| Compound | Functional | γ_int [J m⁻²] |
|---|---|---|
| Rh/H-terminated diamond(110) contact | DFT (r2SCAN) | 1.58 |
| CoSi2/F-terminated diamond(110) contact | DFT (r2SCAN) | -1.99 |
| SrSi/Si(100) contact, with W segregated at the interface | DFT (r2SCAN) | 0.86 |
| TaPt3 on GaN(000-1) | DFT (r2SCAN) | 1.91 |
| Sc3Si5/O-terminated diamond(100) contact | DFT (r2SCAN) | -3.37 |
| ZrH/ZnS(001) contact | DFT (r2SCAN) | -1.37 |
| MoB/AlSb(110) contact | DFT (r2SCAN) | 1.45 |
| TaSi2/Si(111) contact, with H segregated at the interface | DFT (r2SCAN) | 1.82 |
| YIn3/CdZnTe2(001) contact | DFT (r2SCAN) | -0.60 |
| V3Sb/O-terminated diamond(111) contact | DFT (r2SCAN) | -4.44 |
| LaZn5/AlSb(001) contact | DFT (r2SCAN) | 0.14 |
| Zr2Ag on ZnO(10-10) | DFT (r2SCAN) | -3.42 |
| Cu on c-BN(110) | DFT (r2SCAN) | 3.86 |
| WIr3/CdTe(001) contact | DFT (r2SCAN) | 1.53 |
| PtBi on GaN(0001) | DFT (r2SCAN) | 1.42 |
| AuGa2 on CdZnTe2(001) | DFT (r2SCAN) | 0.56 |